r2SCAN run on Er2MgCo2 (space group Cmmm) finished: crystal density = 7.58 g/cm^3, signed distance to the hull of all other phases (positive above) = 8 meV/atom, density of states at the Fermi level = 0.65 per eV per atom
r2SCAN run on rhabdophane-type NdPO4 finished: crystal density = 4.26 g/cm^3, signed distance to the hull of all other phases (positive above) = 34 meV/atom [expt.: NdPO4 (monazite, P21/c): density = 5.43 g/cm³ (natural mineral, calculated from cell)]
r2SCAN run on gamma-Mg2SiO4 finished: crystal density = 3.57 g/cm^3, signed distance to the hull of all other phases (positive above) = 55 meV/atom, cohesive energy = 5.80 eV/atom [expt.: density = 3.562 g/cm³ (ringwoodite)]
r²SCAN+rVV10 run on Ba2YAlPo5 (space group Cmc21) finished: net magnetic moment μ = 0.0 μ_B/atom
VASP (r²SCAN) run on GaAs with 1×10¹³ cm⁻³ Si finished: E_B = 30.4 meV, RMS radius = 3.75 nm, freeze-out temperature T_f = 35.1 K
VASP (PBE-TS) run on LAU-type GaPO4 at 380 K and 3 bar, 5% Cl2 in N2, emptied to 0.02 bar finished: working capacity (WC) = 0.221 mmol/g
r2SCAN run on Ca4GeN4 (space group P-43n) finished: atomic volume = 15 Å3/atom
DD-r²SCANH run on Ca2P2O7 (space group P21/c) finished: difference between the lowest direct and fundamental band gaps (E_dir − E_g) in DD-r2SCANH = 0.00 eV